Simulation summary

| Crystal | Space group | Theory | Cell volume per atom [Å^3/atom] |
|---|---|---|---|
| triclinic sodium orthotitanate (Na4TiO4) | P-1 | SevenNet-0 (machine-learned potential) | 14.5 |